| crystal | space group | system | method | remark | result |
|---|---|---|---|---|---|
| CsSbTeO₆ | Imma | temperature: 300, bands: hse06, carriers: electrons, doping: 19 | strained cells' levels (r2SCAN, without spin-orbit coupling) | - | deformation potential Ξ of the conduction band 11.4 eV |
| MgGa11Nb3O24 | Cm | (10-1) surface | r²SCAN | - | surface energy γ 0.99 J/m² |
| Li2GaGeO3N | Pmn21 | - | a calculation of effective masses (r2SCAN on HSE06's structure, without spin-orbit coupling) | - | abs(E_c↑ − E_c↓) 0.00 eV; splitting between the lowest and next conduction bands at the conduction band minimum 2.40 eV; minimum splitting between the top two valence bands near the VBM 0.02 eV; minimum eigenvalue of the hole effective-mass tensor 1.08 m_0; highest hole effective mass in any crystal direction 21.17 m_0; magnitude of the exchange splitting of the valence band edge 0.00 eV |
| Cu7AgP16 | P1 | temperature: 600, bands: hse06, carriers: holes, doping: 19 | perturbation theory (r2SCAN) | - | AMSET input high-frequency relative permittivity 14.3 |
| Na₃AgMo₄O₁₂ | Im3̄ | - | r²SCAN | - | magnetization M 0.00 μB per atom |
| ZnAl₄As₄Se | R3m | - | r²SCAN | - | heat of formation -0.67 eV per atom |
| NaCa2Y2AsS4 | C2/m | - | r2SCAN+rVV10 | - | G 43 GPa; E-modulus 105 GPa |
| CsNdSb₄O₁₂ | P3̄1m | carriers: electrons | a thermal average over PBEsol's bands (fitted to HSE06's) | - | electron conductivity effective mass (HSE06) 0.469 m_0 |
| Ag₂ZnSnTe₄ | I4̄ | - | r²SCAN | - | G 16 GPa; E-modulus 42 GPa |
| ReIrB | P6₃mc | - | r2SCAN, with independent particles | - | k (film, λ = 193 nm) 2.17; refractive index n of the film at 193 nm 1.64; layer thickness d (OD = 3, λ = 193 nm) 50 nm |
| TiNbVB₆ | P6̄m2 | spin-orbit: if heavy | phonons alone in r2SCAN, at 300 K | - | intrinsic (phonon-limited) resistivity ρ_e-ph at T = 300 K (r²SCAN plus SOC correction, if any) 9.26 μΩ·cm; conduction-electron mean free path at 300 K calculated with r2SCAN plus any correction for spin-orbit interaction 10.3 nm |
| Tl₂TeS | Fmmm | - | r²SCAN | - | crystal density 7.55 g/cm³; formation energy with respect to competing phases 63 meV atom⁻¹; D(E_F) 0.01 per eV per atom |
| Ga₃AlAs₄ | P3m1 | (101̄0) slab | r2SCAN+rVV10 | - | surface energy γ 0.78 J/m² |
| ZrPtGe | Pnma | - | r²SCAN | - | heat of formation -1.06 eV per atom |
| ScIr(BO3)2 | R-3 | - | HSE | - | calculated smallest direct gap 3.75 eV |
| CsNiO₂ | P1̄ | temperature: 300, mass of: Cs, mass: 39.0 | Boltzmann equation in r2SCAN+U, with Cs's mass set to 39 | without scattering by spins | b-axis lattice thermal conductivity κ_l at T = 300 K from Boltzmann transport theory in r2SCAN+U, with one element assigned a different mass 1.53 W/mK; κ_L along c at 300 K (r2SCAN+U BTE, modified mass for one element) 7.06 W/mK |